Relaxed structures from a DFT study of the aqueous cleavage of the Si-Ge bond of SiH(GeH3)2-GeH3 (a cluster model of SiGe) by HF with H3O⁺; 3 further explicit waters, its parts already together

They can include metastable forms and fragments. Learned potentials proposed many of the starting structures.

The reactants' complex (1 F, 3 Ge, 20 H, 4 O and 1 Si atoms, charge +1, singlet), relaxed in B3LYP-D4 in a continuum of water:
29
pbc="F F F"
Ge -0.561 -1.441 3.138
Si -0.316 -1.172 0.776
Ge -2.467 -0.972 -0.245
Ge 0.886 -3.008 -0.169
F 2.955 1.605 -0.287
O 1.319 2.711 1.022
O -0.322 1.188 -2.561
O 1.944 0.327 -2.255
O -1.002 2.606 -0.352
H -1.349 -2.729 3.455
H 0.816 -1.538 3.83
H -1.324 -0.248 3.753
H 0.456 0.07 0.518
H -3.16 0.34 0.186
H -2.365 -0.969 -1.787
H -3.373 -2.151 0.166
H 1.223 -2.731 -1.652
H 0.05 -4.303 -0.106
H 2.214 -3.254 0.58
H 2.356 0.795 -1.463
H 0.439 2.674 0.555
H 1.193 2.242 1.863
H 2.211 2.092 0.313
H -0.604 1.702 -1.757
H -0.961 0.46 -2.648
H 0.901 0.694 -2.379
H 1.916 -0.627 -2.053
H -1.721 2.151 0.121
H -1.354 3.487 -0.561

The products' complex (1 F, 3 Ge, 20 H, 4 O and 1 Si atoms, charge +1, singlet), relaxed in B3LYP-D4 in a continuum of water:
29
pbc="F F F"
Ge -2.695 -2.051 -0.733
Si -0.39 -2.416 -0.209
Ge 1.18 -1.676 -1.862
Ge -1.83 1.182 2.742
F -0.052 -1.619 1.204
O -0.909 1.538 -1.039
O 1.361 2.055 0.06
O 3.248 1.711 -1.668
O 1.77 0.373 1.944
H -3.07 -2.98 -1.906
H -2.951 -0.593 -1.153
H -3.58 -2.391 0.481
H -0.15 -3.846 0.117
H 1.431 -2.826 -2.858
H 0.652 -0.46 -2.645
H 2.513 -1.293 -1.189
H -1.018 0.237 3.644
H -3.024 1.747 3.533
H -2.351 0.405 1.521
H 3.225 0.795 -1.993
H -0.779 0.908 -1.766
H 1.524 1.388 0.827
H -1.515 1.085 -0.428
H -0.935 2.341 2.269
H 2.092 1.921 -0.64
H 3.143 2.262 -2.461
H 0.459 1.833 -0.368
H 1.16 -0.371 1.779
H 1.49 0.741 2.798
